Simulation summary

Task: estimate the r2SCAN result for In-doped Cu at 550 K.
Answer: free energy of segregation to grain boundaries -0.578 eV, segregation energy at the deepest site -0.925 eV and volume added per dissolved atom 9.81 Å³

Q: What does r2SCAN give for Cr-doped Ni at 600 K?
A: The free energy of segregation to grain boundaries is -0.170 eV, the segregation energy at the deepest site is -0.209 eV and the volume added per dissolved atom is 2.39 Å³.